We ran r²SCAN on monoclinic Cu2Y2O5 (C2/m) and found that its rms displacement at 298 K (Y, a) is 0.079 Å, its rms displacement at 298 K (Y, b) is 0.082 Å, its rms displacement at 298 K (Y, c) is 0.079 Å, its rms displacement at 298 K (Cu, a) is 0.092 Å, its rms displacement at 298 K (Cu, b) is 0.064 Å and its rms displacement at 298 K (Cu, c) is 0.073 Å.
We ran r2SCAN+U on monoclinic NbCoLaCaO6 (Pc) and found that its rms displacement at 298 K (Ca, a) is 0.086 Å, its rms displacement at 298 K (Ca, b) is 0.084 Å, its rms displacement at 298 K (Ca, c) is 0.092 Å, its rms displacement at 298 K (La, a) is 0.079 Å, its rms displacement at 298 K (La, b) is 0.078 Å and its rms displacement at 298 K (La, c) is 0.076 Å.
We ran r2SCAN+rVV10 on BiInS3 (Pnma) and found that its rms displacement at 298 K (Bi, a) is 0.113 Å, its rms displacement at 298 K (Bi, b) is 0.100 Å, its rms displacement at 298 K (Bi, c) is 0.131 Å, its rms displacement at 298 K (In, a) is 0.107 Å, its rms displacement at 298 K (In, b) is 0.101 Å and its rms displacement at 298 K (In, c) is 0.115 Å.
When trigonal Cu3LaS3 (P-31m) is calculated with r²SCAN, the rms displacement at 298 K (La, c) is 0.084 Å, the rms displacement at 298 K (La, perpendicular to c) is 0.085 Å, the rms displacement at 298 K (Cu, c) is 0.122 Å, the rms displacement at 298 K (Cu, perpendicular to c) is 0.124 Å, the rms displacement at 298 K (S, c) is 0.093 Å and the rms displacement at 298 K (S, perpendicular to c) is 0.090 Å.
We ran r2SCAN+rVV10 on trigonal Mn8CaS16 (P-3m1) and found that its rms displacement at 298 K (Ca, c) is 0.089 Å, its rms displacement at 298 K (Ca, perpendicular to c) is 0.120 Å, its rms displacement at 298 K (Mn, c) is 0.103 Å, its rms displacement at 298 K (Mn, perpendicular to c) is 0.078 Å, its rms displacement at 298 K (S, c) is 0.103 Å and its rms displacement at 298 K (S, perpendicular to c) is 0.090 Å.
We ran r²SCAN on rhombohedral CaPdB2O6 (R-3) and found that its rms displacement at 298 K (O, c) is 0.095 Å and its rms displacement at 298 K (O, perpendicular to c) is 0.073 Å.
We ran r2SCAN+rVV10 on tetragonal Sn2TlCl5 (I4/mcm) and found that its rms displacement at 298 K (Tl, c) is 0.167 Å, its rms displacement at 298 K (Tl, perpendicular to c) is 0.194 Å, its rms displacement at 298 K (Sn, c) is 0.166 Å, its rms displacement at 298 K (Sn, perpendicular to c) is 0.194 Å, its rms displacement at 298 K (Cl, c) is 0.154 Å and its rms displacement at 298 K (Cl, perpendicular to c) is 0.161 Å.
We ran r2SCAN+rVV10 on orthorhombic ScLaSe3 (Pnma) and found that its rms displacement at 298 K (La, a) is 0.110 Å, its rms displacement at 298 K (La, b) is 0.078 Å, its rms displacement at 298 K (La, c) is 0.094 Å, its rms displacement at 298 K (Sc, a) is 0.095 Å, its rms displacement at 298 K (Sc, b) is 0.089 Å and its rms displacement at 298 K (Sc, c) is 0.087 Å.